First-principles data

PBEsol on HSE06 geometries gives a substitutional Au atom complexed with a Na interstitial in Si (charge -1, spin 1/2, about C1 symmetry, nucleus: Si with 4 Si at 2.33 to 2.36 Å, 5.94 Å from the atom with the most spin) (remark: the isotropic part lacks core polarization) an isotropic ²⁹Si hyperfine coupling a of -17.2 MHz and an axial ²⁹Si hyperfine coupling b (A∥ = a + 2b) of -3.19 MHz.
PBEsol on HSE06 geometries predicts that Mg on Si's site next to P on Si's site in 4H-SiC (P63mc) (4H polytype, charge +1, spin 1, on the quasi-cubic site of Si and the quasi-cubic site of Si, about C1 symmetry, nucleus: Si with 4 C at 1.85 to 1.89 Å, 3.77 Å from the atom with the most spin) (remark: the isotropic part lacks core polarization) has an isotropic ²⁹Si hyperfine coupling a of 8.49 MHz and an axial ²⁹Si hyperfine coupling b (A∥ = a + 2b) of 0.20 MHz.